First-principles data

a-In-Ga-O (cation ratio In:Ga = 1:1), O atom (neighbours In at 2.10 Å (which has 7 O), In at 2.10 Å (5 O), In at 2.17 Å (4 O), In at 2.28 Å (7 O); 2.95 Å from the defect) at an O vacancy (charge +1; the missing O was bonded to 3 In and 1 Ga; nearest metals Ga at 2.1 Å, In at 2.1 Å, In at 2.3 Å, In at 2.5 Å and Ga at 3.3 Å) by r²SCAN (remark: not checked against measurements; a learned potential made the glass; this form is never the stable one in HSE06) => Fermi contact coupling A_iso of ¹⁷O -67.6 MHz, smallest-magnitude principal component of the oxygen-17 hyperfine interaction -56.6 MHz, principal value of A(¹⁷O) with the second-largest magnitude -57.1 MHz, principal value of A(¹⁷O) with the largest magnitude -89.0 MHz
low-density non-crystalline InGaZnO₄ (mass density 5.53 g/cm³), O atom (neighbours Ga at 1.88 Å (which has 4 O), Zn at 1.89 Å (3 O), Zn at 2.07 Å (5 O); 2.48 Å from the defect) with the most spin in its sphere at interstitial H (charge 0; as H on metal; nearest metals Zn at 1.7 Å, Zn at 1.8 Å, Ga at 3.1 Å, Zn at 3.4 Å and Ga at 3.6 Å) by LAK on r²SCAN geometries (remark: a learned potential made the glass; the structure isn't a minimum in HSE06; this form is never the stable one in HSE06) => Fermi contact coupling A_iso of ¹⁷O -50.0 MHz, smallest-magnitude principal component of the oxygen-17 hyperfine interaction -5.0 MHz, principal value of A(¹⁷O) with the second-largest magnitude -6.0 MHz, principal value of A(¹⁷O) with the largest magnitude -138 MHz
a-Ga-Zn-O (cation ratio Ga:Zn = 1:1), O atom (neighbours Ga at 1.82 Å (which has 3 O), Ga at 1.88 Å (4 O), Zn at 2.04 Å (4 O); 3.07 Å from the defect) at an O vacancy (charge +1; the missing O was bonded to 2 Ga and 1 Zn; nearest metals Ga at 1.9 Å, Zn at 2.2 Å, Ga at 2.9 Å, Ga at 3.0 Å and Ga at 3.6 Å) by HSE06 on r²SCAN geometries (remark: not checked against measurements; a learned potential made the glass; this form is never the stable one in HSE06) => Fermi contact coupling A_iso of ¹⁷O -44.6 MHz, smallest-magnitude principal component of the oxygen-17 hyperfine interaction -28.4 MHz, principal value of A(¹⁷O) with the second-largest magnitude -29.0 MHz, principal value of A(¹⁷O) with the largest magnitude -76.4 MHz
amorphous multicomponent oxide with In, Ga and Zn cations in a mole ratio of 1:1:2, O atom (neighbours Ga at 1.81 Å (which has 4 O), Zn at 1.95 Å (4 O), In at 2.06 Å (4 O); 2.77 Å from the defect) at an O vacancy holding one H (charge 0; as H on metal; the missing O was bonded to 2 Ga and 1 Zn; nearest metals In at 1.9 Å, Zn at 2.2 Å, Ga at 2.7 Å, In at 3.0 Å and Ga at 3.1 Å) by LAK on r²SCAN geometries (remark: not checked against measurements; a learned potential made the glass; it may ionize in a larger cell; this form is never the stable one in HSE06) => Fermi contact coupling A_iso of ¹⁷O -70.6 MHz, smallest-magnitude principal component of the oxygen-17 hyperfine interaction -57.1 MHz, principal value of A(¹⁷O) with the second-largest magnitude -57.2 MHz, principal value of A(¹⁷O) with the largest magnitude -97.3 MHz
a-Ga-Zn-O (cation ratio Ga:Zn = 5:1), O atom (neighbours Ga at 1.83 Å (which has 4 O), Ga at 1.84 Å (5 O), Zn at 1.96 Å (4 O); 2.4 Å from the defect) at interstitial H (charge 0; as H on metal; nearest metals Zn at 1.9 Å, Ga at 2.2 Å, Ga at 2.8 Å, Ga at 2.9 Å and Ga at 3.0 Å) by HSE06 on r²SCAN geometries (remark: a learned potential made the glass; this form is never the stable one in HSE06) => Fermi contact coupling A_iso of ¹⁷O -14.0 MHz, smallest-magnitude principal component of the oxygen-17 hyperfine interaction -1.7 MHz, principal value of A(¹⁷O) with the second-largest magnitude -2.0 MHz, principal value of A(¹⁷O) with the largest magnitude -38.2 MHz
amorphous In-Ga-Zn oxide (In:Ga:Zn = 1:1:4), O atom (neighbours Ga at 1.92 Å (which has 4 O), Zn at 1.98 Å (3 O), In at 2.13 Å (5 O); 2.26 Å from the defect) at an O vacancy holding one H (charge 0; as H on metal; the missing O was bonded to 2 Ga and 2 Zn; nearest metals Zn at 1.4 Å, Ga at 1.9 Å, Ga at 2.3 Å, Zn at 2.6 Å and Zn at 3.0 Å) by LAK on r²SCAN geometries (remark: not checked against measurements; a learned potential made the glass; this form is never the stable one in HSE06) => Fermi contact coupling A_iso of ¹⁷O -19.0 MHz, smallest-magnitude principal component of the oxygen-17 hyperfine interaction -7.0 MHz, principal value of A(¹⁷O) with the second-largest magnitude -7.9 MHz, principal value of A(¹⁷O) with the largest magnitude -42.3 MHz
amorphous multicomponent oxide with In, Ga and Zn cations in a mole ratio of 1:3:2, O atom (neighbours Ga at 1.86 Å (which has 4 O), Zn at 1.89 Å (3 O), Ga at 1.99 Å (5 O); 2.43 Å from the defect) at interstitial H (charge 0; as H on metal; nearest metals Zn at 1.7 Å, Zn at 1.9 Å, Zn at 2.7 Å, In at 2.8 Å and Zn at 2.8 Å) by HSE06 on r²SCAN geometries (remark: a learned potential made the glass; this form is never the stable one in HSE06) => Fermi contact coupling A_iso of ¹⁷O -20.0 MHz, smallest-magnitude principal component of the oxygen-17 hyperfine interaction -3.4 MHz, principal value of A(¹⁷O) with the second-largest magnitude -3.6 MHz, principal value of A(¹⁷O) with the largest magnitude -52.9 MHz
amorphous multicomponent oxide with In, Ga and Zn cations in a mole ratio of 1:4:1, O atom (neighbours Ga at 1.87 Å (which has 4 O), In at 2.11 Å (3 O), In at 2.17 Å (5 O); 3.24 Å from the defect) at an O vacancy (charge +1; the missing O was bonded to 1 In and 2 Ga; nearest metals In at 1.6 Å, Ga at 2.6 Å, Ga at 3.1 Å, Zn at 3.3 Å and Ga at 3.4 Å) by LAK on r²SCAN geometries (remark: not checked against measurements; a learned potential made the glass; this form is never the stable one in HSE06) => Fermi contact coupling A_iso of ¹⁷O -59.5 MHz, smallest-magnitude principal component of the oxygen-17 hyperfine interaction -51.4 MHz, principal value of A(¹⁷O) with the second-largest magnitude -51.7 MHz, principal value of A(¹⁷O) with the largest magnitude -75.3 MHz
am-Ga₂O₃, O atom (neighbours Ga at 1.84 Å (which has 4 O), Ga at 1.91 Å (5 O), Ga at 1.96 Å (3 O); 3.28 Å from the defect) at an O vacancy (charge +1; the missing O was bonded to 3 Ga; nearest metals Ga at 1.7 Å, Ga at 2.5 Å, Ga at 2.6 Å, Ga at 3.6 Å and Ga at 3.6 Å) by HSE06 on r²SCAN geometries (remark: not checked against measurements; a learned potential made the glass; this form is never the stable one in HSE06) => Fermi contact coupling A_iso of ¹⁷O -79.9 MHz, smallest-magnitude principal component of the oxygen-17 hyperfine interaction -70.2 MHz, principal value of A(¹⁷O) with the second-largest magnitude -70.4 MHz, principal value of A(¹⁷O) with the largest magnitude -98.9 MHz
amorphous multicomponent oxide with In, Ga and Zn cations in a mole ratio of 3:1:2, O atom (neighbours In at 2.08 Å (which has 5 O), In at 2.08 Å (4 O), In at 2.18 Å (5 O); 3.31 Å from the defect) at an O vacancy (charge +1; the missing O was bonded to 2 In and 1 Ga; nearest metals In at 1.9 Å, In at 2.1 Å, Ga at 2.3 Å, In at 3.3 Å and In at 3.7 Å) by LAK on r²SCAN geometries (remark: not checked against measurements; a learned potential made the glass; it may ionize in a larger cell; this form is never the stable one in HSE06) => Fermi contact coupling A_iso of ¹⁷O -38.3 MHz, smallest-magnitude principal component of the oxygen-17 hyperfine interaction -27.5 MHz, principal value of A(¹⁷O) with the second-largest magnitude -27.9 MHz, principal value of A(¹⁷O) with the largest magnitude -59.5 MHz
amorphous multicomponent oxide with In, Ga and Zn cations in a mole ratio of 2:1:2, O atom (neighbours Zn at 1.90 Å (which has 4 O), Zn at 1.94 Å (4 O), In at 2.08 Å (4 O); 3.11 Å from the defect) at an O vacancy (charge +1; the missing O was bonded to 3 In; nearest metals In at 2.1 Å, In at 2.2 Å, In at 2.6 Å, In at 3.3 Å and Zn at 3.5 Å) by HSE06 on r²SCAN geometries (remark: not checked against measurements; a learned potential made the glass; this form is never the stable one in HSE06) => Fermi contact coupling A_iso of ¹⁷O -49.7 MHz, smallest-magnitude principal component of the oxygen-17 hyperfine interaction -39.9 MHz, principal value of A(¹⁷O) with the second-largest magnitude -40.1 MHz, principal value of A(¹⁷O) with the largest magnitude -69.0 MHz
amorphous multicomponent oxide with In, Ga and Zn cations in a mole ratio of 2:3:1, O atom (neighbours Ga at 1.91 Å (which has 3 O), Zn at 1.99 Å (4 O), In at 2.09 Å (5 O), Zn at 2.10 Å (5 O); 2.51 Å from the defect) at an O vacancy (charge +1; the missing O was bonded to 1 In and 2 Ga; nearest metals Ga at 1.8 Å, Ga at 2.0 Å, In at 2.3 Å, Ga at 3.4 Å and Zn at 3.6 Å) by LAK on r²SCAN geometries (remark: not checked against measurements; a learned potential made the glass; this form is never the stable one in HSE06) => Fermi contact coupling A_iso of ¹⁷O -88.0 MHz, smallest-magnitude principal component of the oxygen-17 hyperfine interaction -75.0 MHz, principal value of A(¹⁷O) with the second-largest magnitude -75.0 MHz, principal value of A(¹⁷O) with the largest magnitude -113 MHz
amorphous multicomponent oxide with In, Ga and Zn cations in a mole ratio of 10:1:1, O atom (neighbours In at 2.16 Å (which has 5 O), In at 2.17 Å (4 O), In at 2.20 Å (5 O), In at 2.28 Å (6 O); 2.92 Å from the defect) at an O vacancy (charge +1; the missing O was bonded to 3 In; nearest metals In at 2.0 Å, In at 2.2 Å, In at 2.3 Å, In at 3.1 Å and In at 3.6 Å) by r²SCAN (remark: not checked against measurements; a learned potential made the glass; it may ionize in a larger cell; this form is never the stable one in HSE06) => Fermi contact coupling A_iso of ¹⁷O -59.4 MHz, smallest-magnitude principal component of the oxygen-17 hyperfine interaction -50.8 MHz, principal value of A(¹⁷O) with the second-largest magnitude -50.9 MHz, principal value of A(¹⁷O) with the largest magnitude -76.6 MHz
a-In-Ga-O (cation ratio In:Ga = 1:5), O atom (neighbours Ga at 1.87 Å (which has 3 O), Ga at 1.92 Å (4 O), In at 2.19 Å (5 O); 2.37 Å from the defect) at an O vacancy (charge +1; the missing O was bonded to 1 In and 3 Ga; nearest metals Ga at 1.9 Å, Ga at 2.2 Å, Ga at 2.3 Å, In at 2.5 Å and Ga at 3.4 Å) by HSE06 on r²SCAN geometries (remark: not checked against measurements; a learned potential made the glass; this form is never the stable one in HSE06) => Fermi contact coupling A_iso of ¹⁷O -83.0 MHz, smallest-magnitude principal component of the oxygen-17 hyperfine interaction -74.0 MHz, principal value of A(¹⁷O) with the second-largest magnitude -74.0 MHz, principal value of A(¹⁷O) with the largest magnitude -102 MHz
a-Ga-Zn-O (cation ratio Ga:Zn = 2:1), O atom (neighbours Ga at 1.89 Å (which has 4 O), Ga at 1.91 Å (4 O), Ga at 1.96 Å (4 O); 1.65 Å from the defect) at an O vacancy (charge +1; the missing O was bonded to 3 Ga; nearest metals Ga at 1.6 Å, Ga at 1.8 Å, Ga at 1.9 Å, Ga at 3.3 Å and Zn at 3.5 Å) by r²SCAN (remark: not checked against measurements; a learned potential made the glass; it may ionize in a larger cell; this form is never the stable one in HSE06) => Fermi contact coupling A_iso of ¹⁷O -145 MHz, smallest-magnitude principal component of the oxygen-17 hyperfine interaction -135 MHz, principal value of A(¹⁷O) with the second-largest magnitude -136 MHz, principal value of A(¹⁷O) with the largest magnitude -163 MHz
amorphous multicomponent oxide with In, Ga and Zn cations in a mole ratio of 2:1:1, O atom (neighbours Ga at 1.91 Å (which has 5 O), Zn at 1.97 Å (4 O), In at 2.17 Å (6 O), Zn at 2.34 Å (5 O); 2.36 Å from the defect) at interstitial H (charge 0; as H on metal; nearest metals Ga at 1.9 Å, Zn at 2.6 Å, Ga at 2.7 Å, Ga at 2.8 Å and In at 2.9 Å) by HSE06 on r²SCAN geometries (remark: a learned potential made the glass; this form is never the stable one in HSE06) => Fermi contact coupling A_iso of ¹⁷O -17.7 MHz, smallest-magnitude principal component of the oxygen-17 hyperfine interaction 8.4 MHz, principal value of A(¹⁷O) with the second-largest magnitude 8.7 MHz, principal value of A(¹⁷O) with the largest magnitude -70.3 MHz
a-In-Zn-O (cation ratio In:Zn = 2:1), O atom (neighbours In at 2.07 Å (which has 5 O), In at 2.07 Å (4 O), In at 2.25 Å (5 O); 2.17 Å from the defect) at an O vacancy holding one H (charge 0; as H on metal; the missing O was bonded to 4 In; nearest metals In at 2.0 Å, In at 2.2 Å, In at 2.2 Å, In at 2.7 Å and Zn at 3.6 Å) by HSE06 on r²SCAN geometries (remark: not checked against measurements; a learned potential made the glass; it may ionize in a larger cell; this form is never the stable one in HSE06) => Fermi contact coupling A_iso of ¹⁷O -63.0 MHz, smallest-magnitude principal component of the oxygen-17 hyperfine interaction -48.5 MHz, principal value of A(¹⁷O) with the second-largest magnitude -49.0 MHz, principal value of A(¹⁷O) with the largest magnitude -91.5 MHz
a-Ga-Zn-O (cation ratio Ga:Zn = 1:5), O atom (neighbours Zn at 1.93 Å (which has 3 O), Zn at 1.94 Å (4 O), Zn at 2.04 Å (4 O), Zn at 2.10 Å (4 O); 2.91 Å from the defect) at an O vacancy (charge +1; the missing O was bonded to 4 Zn; nearest metals Zn at 1.5 Å, Zn at 2.0 Å, Zn at 2.0 Å, Zn at 2.9 Å and Zn at 3.5 Å) by r²SCAN (remark: not checked against measurements; a learned potential made the glass; this form is never the stable one in HSE06) => Fermi contact coupling A_iso of ¹⁷O -32.7 MHz, smallest-magnitude principal component of the oxygen-17 hyperfine interaction -22.6 MHz, principal value of A(¹⁷O) with the second-largest magnitude -22.7 MHz, principal value of A(¹⁷O) with the largest magnitude -52.7 MHz
a-In-Zn-O (cation ratio In:Zn = 1:2), O atom (neighbours Zn at 1.93 Å (which has 3 O), Zn at 2.02 Å (4 O), In at 2.17 Å (6 O), In at 2.31 Å (6 O); 2.81 Å from the defect) at an O vacancy (charge +1; the missing O was bonded to 4 Zn; nearest metals Zn at 1.9 Å, Zn at 1.9 Å, Zn at 2.0 Å, Zn at 2.4 Å and Zn at 3.4 Å) by HSE06 on r²SCAN geometries (remark: not checked against measurements; a learned potential made the glass; it may ionize in a larger cell; this form is never the stable one in HSE06) => Fermi contact coupling A_iso of ¹⁷O -45.3 MHz, smallest-magnitude principal component of the oxygen-17 hyperfine interaction -38.3 MHz, principal value of A(¹⁷O) with the second-largest magnitude -38.4 MHz, principal value of A(¹⁷O) with the largest magnitude -59.4 MHz
amorphous multicomponent oxide with In, Ga and Zn cations in a mole ratio of 1:3:6, O atom (neighbours Ga at 1.82 Å (which has 3 O), Zn at 1.88 Å (3 O), Zn at 1.94 Å (4 O); 3.16 Å from the defect) at an O vacancy holding one H (charge 0; as H on metal; the missing O was bonded to 1 Ga and 3 Zn; nearest metals Ga at 1.8 Å, Zn at 1.9 Å, Zn at 2.4 Å, Zn at 2.7 Å and Ga at 2.9 Å) by HSE06 on r²SCAN geometries (remark: not checked against measurements; a learned potential made the glass; it may ionize in a larger cell; this form is never the stable one in HSE06) => Fermi contact coupling A_iso of ¹⁷O -76.0 MHz, smallest-magnitude principal component of the oxygen-17 hyperfine interaction -62.0 MHz, principal value of A(¹⁷O) with the second-largest magnitude -62.0 MHz, principal value of A(¹⁷O) with the largest magnitude -104 MHz